{"formula": "amorphous SiO2 of ordinary density, built by bond switching", "case": "one CH4 molecule, at one cell's lowest site, centred 3.25 Å from the nearest atom of the undisturbed glass, closest contact H to O 2.41 Å, at rest", "xc": "r²SCAN+rVV10", "remark": "the glass is a bond-switching model", "overall charge on the molecule by Bader partitioning [e]": 0.00, "maximum bond length in the molecule [Å]": 1.092, "largest single-atom displacement of the glass network [Å]": 0.07, "ΔE_strain of the amorphous host [eV]": 0.01}
{"formula": "a-SiC:H (42 at.% H, Si40C44H60)", "case": "one H2O molecule, bottleneck of one cell, centre to nearest atom in the undisturbed glass: 1.56 Å, closest contact: H–H 1.37 Å, transition state", "xc": "r²SCAN+rVV10", "remark": "the glass is a bond-switching model", "overall charge on the molecule by Bader partitioning [e]": -0.05, "maximum bond length in the molecule [Å]": 0.975, "largest single-atom displacement of the glass network [Å]": 0.65, "ΔE_strain of the amorphous host [eV]": 0.78}
{"formula": "amorphous Si4O5N2 network", "case": "one N2 molecule, at rest in the lowest-energy site of one cell, centered 3.06 Å from the nearest atom of the pristine glass, shortest contact N–O 2.93 Å", "xc": "r²SCAN+rVV10", "remark": "a learned potential made the glass", "overall charge on the molecule by Bader partitioning [e]": -0.01, "bond length of the molecule [Å]": 1.112, "largest single-atom displacement of the glass network [Å]": 0.03, "ΔE_strain of the amorphous host [eV]": 0.01}
{"formula": "a-SiOCN (11 at.% H, Si40O40N18C10H14 supercell)", "case": "one CO2 molecule, at one cell's bottleneck, in a ring of 8 Si, 1 C, 1 N and 6 O atoms, centred 1.93 Å from the nearest atom of the undisturbed glass, closest contact O to O 2.40 Å, at the transition state", "xc": "r²SCAN+rVV10", "remark": "the glass is a bond-switching model; for the intact gas, which may also react with the glass", "overall charge on the molecule by Bader partitioning [e]": -0.05, "maximum bond length in the molecule [Å]": 1.169, "largest single-atom displacement of the glass network [Å]": 1.35, "ΔE_strain of the amorphous host [eV]": 0.85}
{"formula": "hydrogenated amorphous silicon, with 10% H (modelled as H12Si108)", "case": "one NH3 molecule, at one cell's lowest site, centred 2.37 Å from the nearest atom of the undisturbed glass, closest contact N to Si 2.13 Å, at rest", "xc": "r²SCAN+rVV10", "remark": "a learned potential made the glass", "overall charge on the molecule by Bader partitioning [e]": -0.06, "maximum bond length in the molecule [Å]": 1.028, "largest single-atom displacement of the glass network [Å]": 0.18, "ΔE_strain of the amorphous host [eV]": 0.16}
{"formula": "H-free amorphous silicon oxycarbide with 9 at.% C (Si42C10O64 model)", "case": "one CH4 molecule, at the transition state in the bottleneck of one simulation cell, within a ring of 7 Si and 7 O, centered 2.31 Å from the nearest atom of the unperturbed glass, shortest contact H···O 2.12 Å", "xc": "r²SCAN+rVV10", "remark": "the glass is a bond-switching model", "overall charge on the molecule by Bader partitioning [e]": 0.00, "maximum bond length in the molecule [Å]": 1.087, "largest single-atom displacement of the glass network [Å]": 0.32, "ΔE_strain of the amorphous host [eV]": 0.47}
{"formula": "amorphous SiCN:H dielectric whose H atomic fraction is 39% (represented by Si36N22C28H54)", "case": "one triplet O2 molecule, at rest in the lowest-energy site of one cell, centered 2.69 Å from the nearest atom of the pristine glass, shortest contact O–H 2.53 Å", "xc": "r²SCAN+rVV10", "remark": "the glass is a bond-switching model; the search can miss sites where the gas takes an electron or reacts", "overall charge on the molecule by Bader partitioning [e]": -0.04, "spin moment on the molecule normalized to the free-molecule value": 0.99, "bond length of the molecule [Å]": 1.226, "largest single-atom displacement of the glass network [Å]": 0.08, "ΔE_strain of the amorphous host [eV]": 0.00}
{"formula": "borophosphosilicate glass with three B and two P to 14 Si (modelled as Si28B6P4O75)", "case": "one NO molecule, at one cell's bottleneck, in a ring of 5 Si, 3 B, 2 P and 10 O atoms, centred 1.93 Å from the nearest atom of the undisturbed glass, closest contact N to O 2.33 Å, at the transition state", "xc": "r²SCAN+rVV10", "remark": "the glass is a bond-switching model; the search can miss sites where the gas takes an electron or reacts", "overall charge on the molecule by Bader partitioning [e]": -0.08, "spin moment on the molecule normalized to the free-molecule value": 0.97, "bond length of the molecule [Å]": 1.174, "largest single-atom displacement of the glass network [Å]": 0.76, "ΔE_strain of the amorphous host [eV]": 0.57}
{"formula": "organosilicate glass (SiCOH) with CH2 as a quarter of its bridges (modelled as Si32C16O48H32)", "case": "one CH4 molecule, at one cell's lowest site, centred 2.5 Å from the nearest atom of the undisturbed glass, closest contact H to H 2.32 Å, at rest", "xc": "r²SCAN+rVV10", "remark": "the glass is a bond-switching model", "overall charge on the molecule by Bader partitioning [e]": -0.01, "maximum bond length in the molecule [Å]": 1.092, "largest single-atom displacement of the glass network [Å]": 0.08, "ΔE_strain of the amorphous host [eV]": 0.00}
{"formula": "a-SiO2 with OH:Si = 1:6 (Si36O75H6 cell)", "case": "one CH4 molecule, at the transition state in the bottleneck of one simulation cell, within a ring of 10 Si and 10 O, centered 2.37 Å from the nearest atom of the unperturbed glass, shortest contact H···O 2.02 Å", "xc": "r²SCAN+rVV10", "remark": "the glass is a bond-switching model", "overall charge on the molecule by Bader partitioning [e]": 0.01, "maximum bond length in the molecule [Å]": 1.086, "largest single-atom displacement of the glass network [Å]": 0.58, "ΔE_strain of the amorphous host [eV]": 0.41}
{"formula": "amorphous hydrogenated silicon nitride (SiN:H) with 20 atomic percent hydrogen (simulation cell Si44N62H26)", "case": "one CH4 molecule, at the transition state in the bottleneck of one simulation cell, within a ring of 6 Si and 6 N, centered 0.89 Å from the nearest atom of the unperturbed glass, shortest contact H···N 1.86 Å", "xc": "r²SCAN+rVV10", "remark": "the glass is a bond-switching model", "overall charge on the molecule by Bader partitioning [e]": -0.04, "maximum bond length in the molecule [Å]": 1.099, "largest single-atom displacement of the glass network [Å]": 1.50, "ΔE_strain of the amorphous host [eV]": 2.38}
{"formula": "amorphous SiCN:H dielectric whose H atomic fraction is 21% (represented by Si46N32C26H28)", "case": "one NH3 molecule, at rest in the lowest-energy site of one cell, centered 2.33 Å from the nearest atom of the pristine glass, shortest contact N–H 2.18 Å", "xc": "r²SCAN+rVV10", "remark": "the glass is a bond-switching model; for the intact gas, which may also react with the glass", "overall charge on the molecule by Bader partitioning [e]": 0.02, "maximum bond length in the molecule [Å]": 1.023, "largest single-atom displacement of the glass network [Å]": 1.33, "ΔE_strain of the amorphous host [eV]": 0.01}
{"formula": "PSG with a 1:8 P:Si atomic ratio (modeled as Si32P4O74)", "case": "one CO2 molecule, at rest in the lowest-energy site of one cell, centered 2.98 Å from the nearest atom of the pristine glass, shortest contact C–O 2.97 Å", "xc": "r²SCAN+rVV10", "remark": "the glass is a bond-switching model", "overall charge on the molecule by Bader partitioning [e]": -0.01, "maximum bond length in the molecule [Å]": 1.170, "largest single-atom displacement of the glass network [Å]": 0.09, "ΔE_strain of the amorphous host [eV]": 0.02}
{"formula": "porous organosilicate glass (SiCOH) with a CH3:Si ratio of 2:3 (Si27C18O45H54 model)", "case": "one NH3 molecule, at rest in the deepest energy well of a single cell, centered 2.67 Å from the closest atom of the undisturbed matrix, with a closest H–H contact of 2.64 Å", "xc": "r²SCAN+rVV10", "remark": "the glass is a bond-switching model", "overall charge on the molecule by Bader partitioning [e]": 0.00, "maximum bond length in the molecule [Å]": 1.021, "largest single-atom displacement of the glass network [Å]": 0.30, "ΔE_strain of the amorphous host [eV]": 0.03}
{"formula": "amorphous MgSiO3 network", "case": "one H2 molecule, transition state at the bottleneck of one cell, in a ring of 3 Mg, 3 Si and 6 O atoms, centered 1.1 Å from the nearest atom of the unperturbed glass, shortest contact H–O 1.69 Å", "xc": "r²SCAN+rVV10", "remark": "a learned potential made the glass; bonds of the glass change", "overall charge on the molecule by Bader partitioning [e]": -0.04, "bond length of the molecule [Å]": 0.774, "largest single-atom displacement of the glass network [Å]": 0.91, "ΔE_strain of the amorphous host [eV]": 1.21}
{"formula": "amorphous HfO2 network", "case": "one H2 molecule, at the transition state in the bottleneck of one simulation cell, centered 1.46 Å from the nearest atom of the unperturbed glass, shortest contact H···O 1.70 Å", "xc": "r²SCAN+rVV10", "remark": "a learned potential made the glass; bonds of the glass change; for the intact gas, which may also react with the glass; the gas reacts beyond the saddle; a lower path may be missing", "overall charge on the molecule by Bader partitioning [e]": -0.02, "bond length of the molecule [Å]": 0.755, "largest single-atom displacement of the glass network [Å]": 0.66, "ΔE_strain of the amorphous host [eV]": 1.28}
{"formula": "glassy SiO_x at x = 1.5 (Si44O66 structural model)", "case": "one H2O molecule, at the transition state in the bottleneck of one simulation cell, within a ring of 6 Si and 6 O, centered 2.13 Å from the nearest atom of the unperturbed glass, shortest contact H···O 1.79 Å", "xc": "r²SCAN+rVV10", "remark": "the glass is a bond-switching model", "overall charge on the molecule by Bader partitioning [e]": 0.00, "maximum bond length in the molecule [Å]": 0.971, "largest single-atom displacement of the glass network [Å]": 0.34, "ΔE_strain of the amorphous host [eV]": 0.56}
{"formula": "F-doped silicon oxide (SiOF) with 7 at.% F (amorphous Si36F8O68 model)", "case": "one NO molecule, at rest in the lowest-energy site of one cell, centered 3.01 Å from the nearest atom of the pristine glass, shortest contact N–F 2.92 Å", "xc": "r²SCAN+rVV10", "remark": "the glass is a bond-switching model; the search can miss sites where the gas takes an electron or reacts", "overall charge on the molecule by Bader partitioning [e]": 0.00, "spin moment on the molecule normalized to the free-molecule value": 1, "bond length of the molecule [Å]": 1.168, "largest single-atom displacement of the glass network [Å]": 0.05, "ΔE_strain of the amorphous host [eV]": 0.00}
{"formula": "amorphous TiO2 network", "case": "one H2O molecule, at the transition state in the bottleneck of one simulation cell, centered 1.59 Å from the nearest atom of the unperturbed glass, shortest contact H···O 1.38 Å", "xc": "r²SCAN+rVV10", "remark": "a learned potential made the glass; bonds of the glass change; for the intact gas, which may also react with the glass; the gas reacts beyond the saddle; a lower path may be missing", "overall charge on the molecule by Bader partitioning [e]": 0.01, "maximum bond length in the molecule [Å]": 1.025, "largest single-atom displacement of the glass network [Å]": 0.85, "ΔE_strain of the amorphous host [eV]": 2.11}
{"formula": "amorphous Al2SiO5 network", "case": "one H2 molecule, at rest in the lowest-energy site of one cell, centered 2.57 Å from the nearest atom of the pristine glass, shortest contact H–O 2.38 Å", "xc": "r²SCAN+rVV10", "remark": "a learned potential made the glass", "overall charge on the molecule by Bader partitioning [e]": 0.00, "bond length of the molecule [Å]": 0.745, "largest single-atom displacement of the glass network [Å]": 0.06, "ΔE_strain of the amorphous host [eV]": 0.02}
{"formula": "amorphous InGaZnO4 network", "case": "one H2 molecule, at rest in the lowest-energy site of one cell, centered 2.06 Å from the nearest atom of the pristine glass, shortest contact H–O 2.04 Å", "xc": "r²SCAN+rVV10", "remark": "a learned potential made the glass; for the intact gas, which may also react with the glass", "overall charge on the molecule by Bader partitioning [e]": 0.01, "bond length of the molecule [Å]": 0.761, "largest single-atom displacement of the glass network [Å]": 0.24, "ΔE_strain of the amorphous host [eV]": 0.10}
{"formula": "hydrogenated amorphous carbon (a-C:H) with 36% H (modelled as C96H54)", "case": "one CO molecule, at one cell's lowest site, centred 2.08 Å from the nearest atom of the undisturbed glass, closest contact C to H 2.25 Å, at rest", "xc": "r²SCAN+rVV10", "remark": "the glass is a bond-switching model; for the intact gas, which may also react with the glass", "overall charge on the molecule by Bader partitioning [e]": -0.11, "bond length of the molecule [Å]": 1.146, "largest single-atom displacement of the glass network [Å]": 0.27, "ΔE_strain of the amorphous host [eV]": 0.08}
{"formula": "organosilicate glass (SiCOH) with one methyl group to three Si (modelled as Si30C10O55H30)", "case": "one CO2 molecule, at one cell's lowest site, centred 3 Å from the nearest atom of the undisturbed glass, closest contact O to H 2.72 Å, at rest", "xc": "r²SCAN+rVV10", "remark": "the glass is a bond-switching model", "overall charge on the molecule by Bader partitioning [e]": -0.02, "maximum bond length in the molecule [Å]": 1.169, "largest single-atom displacement of the glass network [Å]": 0.21, "ΔE_strain of the amorphous host [eV]": 0.02}
{"formula": "amorphous Ta2O5", "case": "one N2 molecule, at one cell's bottleneck, in a ring of 6 Ta and 6 O atoms, centred 1.48 Å from the nearest atom of the undisturbed glass, closest contact N to O 2.38 Å, at the transition state", "xc": "r²SCAN+rVV10", "remark": "a learned potential made the glass; bonds of the glass change; a lower path may be missing", "overall charge on the molecule by Bader partitioning [e]": -0.07, "bond length of the molecule [Å]": 1.120, "largest single-atom displacement of the glass network [Å]": 1.12, "ΔE_strain of the amorphous host [eV]": 1.33}